| Formula | Symmetry | Case | Functional | Remark | Result |
|---|---|---|---|---|---|
| eta-MgZn$_2$ | P6$_3$/mmc | r2SCAN structure | LAK + Boltzmann transport with a constant relaxation time | the same calculation in r2SCAN missed its lab check on Hall coefficients for a constant mean free path; a component's sign depends on the scattering that is assumed | ordinary Hall coefficient R$_0$ at 295 K in a weak field parallel to a (negative for electron-like carriers) 10.2 ×10⁻¹⁰ m³/C; low-field ordinary Hall coeff. (295 K, B ∥ c, n-type negative) 4.22 ×10⁻¹⁰ m³/C; ordinary Hall coefficient R$_0$ in the weak-field limit at 295 K, averaged over directions (negative for electron-like carriers) 8.18 ×10⁻¹⁰ m³/C |
| Zr2Al3 | Fdd2 | r2SCAN structure, axes c < a < b | LAK + Boltzmann transport with a constant relaxation time | the same calculation in r2SCAN missed its lab check on Hall coefficients for a constant mean free path; so anisotropic that a polycrystal's value can lie far from the mean | ordinary Hall coefficient R$_0$ at 295 K in a weak field parallel to a (negative for electron-like carriers) 3.59 ×10⁻¹⁰ m³/C; ordinary R$_H$ (B ∥ b, B → 0, 295 K) 3.03 ×10⁻¹⁰ m³/C; low-field ordinary Hall coeff. (295 K, B ∥ c, n-type negative) 4.96 ×10⁻¹⁰ m³/C; ordinary Hall coefficient R$_0$ in the weak-field limit at 295 K, averaged over directions (negative for electron-like carriers) 3.86 ×10⁻¹⁰ m³/C |
| TaNi$_2$Te$_3$ | P2$_1$/m | r2SCAN structure, axes b < a < c | HSE06 + Boltzmann transport with a constant relaxation time | the same calculation in r2SCAN missed its lab check on Hall coefficients for a constant mean free path; without dispersion, so weakly bound layers or chains may lie too far apart; the mean Hall coefficient's sign depends on the scattering that is assumed; so anisotropic that a polycrystal's value can lie far from the mean; numerically unsure, as it hardly conducts in one direction | ordinary Hall coefficient R$_0$ in the weak-field limit at 295 K, averaged over directions (negative for electron-like carriers) 5.49 ×10⁻¹⁰ m³/C |
| AlB2-type CaGa$_2$ | - | r2SCAN structure | PBEsol + Boltzmann transport with a constant relaxation time | the same calculation in r2SCAN missed its lab check on Hall coefficients for a constant mean free path; the lattice has imaginary phonons at 295 K in one or more functionals; a component's sign depends on the scattering that is assumed | ordinary Hall coefficient R$_0$ at 295 K in a weak field parallel to a (negative for electron-like carriers) -1.33 ×10⁻¹⁰ m³/C; low-field ordinary Hall coeff. (295 K, B ∥ c, n-type negative) 13.8 ×10⁻¹⁰ m³/C; ordinary Hall coefficient R$_0$ in the weak-field limit at 295 K, averaged over directions (negative for electron-like carriers) 3.72 ×10⁻¹⁰ m³/C |